DFT results

compound & space group & system & functional & computed smallest direct gap [eV] & measured \\
\hline
ordered AlTe$_{0.5}$Se$_{0.5}$ & - & 2D form & r²SCAN+D3(BJ) & 2.206 & - \\
monoclinic N$_{4}$Si$_{2}$Zr & Pm & -1% uniaxial strain along [100] & PBE0 & 4.188 & - \\
cubic InSb & F$\bar{4}$3m & on the lattice of GaSb & PBE & 0.548 & unstrained InSb (sphalerite, F-43m): band gap = 0.17 eV (300 K, direct) \\
BiSSbTe$_{2}$ & - & 2D form, +1% biaxial strain in its plane & HSE06 & 1.395 & - \\